Simulation summary

Formula	Symmetry	System	Theory	Remark	Result	measured
Hf2S (dihafnium sulfide)	P63/mmc	O_{S} defect, on 1 of 8 sublattice sites	SevenNet-l3i5 (machine-learned potential)	-	substitution energy -0.3 eV	-
NbYC2	R-3m	neutral Va_{Y} defect, simulation box of 28 atoms	PBE	-	near-Fermi-level density of states (DOS, window half-width ≈ 0.4 eV) 0.341 states/eV per atom	-
stannite-type copper cobalt tin sulfide	-	neutral Va_{Sn} defect, simulation box of 32 atoms	PBEsol	doubtful: the moment doesn't fit the electron count, so bands are partly filled on this k-mesh	net μ_spin per cell 2.329 μB; maximum local spin moment 1.687 μB	-
ordered WS1.5Se0.5	P3m1	vanadium incorporated on the tungsten sublattice (site 2 of 4), x_V = 25%	PBEsol	doubtful: the moment doesn't fit the electron count, so bands are partly filled on this k-mesh	net μ_spin per cell 0.819 μB; maximum local spin moment 0.665 μB	-
(001)-oriented Cu3Ni2 surface	C2/m	film thickness 8.0 Å	PET-OMat-S (machine-learned potential)	-	surface energy per unit area 2.4 J/m²	-
alpha-quartz germania	-	N_{O} defect, on 1 of 18 sublattice sites	PBEsol	-	calculated largest gap near EF 1.351 eV; calculated gap between the highest occupied and lowest unoccupied levels 1.165 eV	undoped GeO2 (hexagonal, quartz type, P3121): band gap 6.6 eV
(010)-oriented Sr2CN2Cl2 surface	C2/m	film thickness 10.6 Å	r2SCAN+D4	-	ionization potential 4.8 eV	-
(110)-oriented WGeSi surface	I4mm	film thickness 11.6 Å	revPBE	-	work function φ 4.2 eV	-
La2ScAlO6	R-3	-	LDA	doubtful	electron effective mass m* 2.36 m_0	-
Mo3TaS8	P-6m2	N_{S} defect (site 4 of 4), x_N = 4.17%	r2SCAN+D3(BJ)	-	near-Fermi-level density of states (DOS, window half-width ≈ 0.4 eV) 0.182 states/eV per atom	-
CuAl7	P2/m	neutral Cu-on-Al antisite (site 5 of 5), 32-atom cell	LDA	-	near-Fermi-level density of states (DOS, window half-width ≈ 0.4 eV) 0.368 states/eV per atom	-
LiSbO3 (lithium antimonate)	R-3	-	PBE	-	ΔHf -1.7 eV atom⁻¹	-